{"compound": "ionizing collision of an electron with a free SbOF molecule producing SbF + O⁺ + 2e", "method": "B2GP-PLYP-D3(BJ)//ωB97X-D3(BJ)", "remark": "not checked against measurements", "thermochemical threshold E_th(0 K) [eV]": 18.40}
{"compound": "formation of the ZnF⁺/F⁻ ion pair in electron collisions with free ZnF2 molecules", "method": "ωB97M-V//ωB97X-D3(BJ)", "remark": "not checked against measurements", "thermochemical threshold E_th(0 K) [eV]": 11.17}
{"compound": "gas-phase dissociative electron attachment e⁻ + IrMeF → IrF + CH3⁻", "method": "CCSD(T)//ωB97X-D3(BJ)", "remark": "not checked against measurements; includes a large, rough spin-orbit shift; a ground state's spin is unsure", "thermochemical threshold E_th(0 K) [eV]": 2.85}
{"compound": "the gas-phase ion-pair formation e⁻ + NbEtF4 → NbF4⁻ + C2H5⁺ + e⁻", "method": "ωB97M-V//ωB97X-D3(BJ)", "remark": "not checked against measurements", "thermochemical threshold E_th(0 K) [eV]": 8.50}
{"compound": "GeCl3⁻ formation through loss of neutral NiPr2 in DEA to gaseous GeCl3(NiPr2)", "method": "PBE0-D3(BJ)//ωB97X-D3(BJ)", "remark": "not checked against measurements", "thermochemical threshold E_th(0 K) [eV]": -0.86}
{"compound": "H⁻ production by DEA to gas-phase AlH3(AsH3) with AlH2(AsH3) as the neutral fragment", "method": "CCSD(T)//ωB97X-D3(BJ)", "remark": "not checked against measurements", "thermochemical threshold E_th(0 K) [eV]": 2.87}
{"compound": "gas-phase dissociative ionization e⁻ + AlMe(NH3) → Al(NH3)⁺ + CH3 + 2 e⁻", "method": "PBE0-D3(BJ)//ωB97X-D3(BJ)", "remark": "not checked against measurements", "thermochemical threshold E_th(0 K) [eV]": 7.89}
{"compound": "the gas-phase dissociative ionization e⁻ + InMe2 → InMe + CH3⁺ + 2 e⁻", "method": "PBE0-D3(BJ)//ωB97X-D3(BJ)", "remark": "not checked against measurements", "thermochemical threshold E_th(0 K) [eV]": 11.11}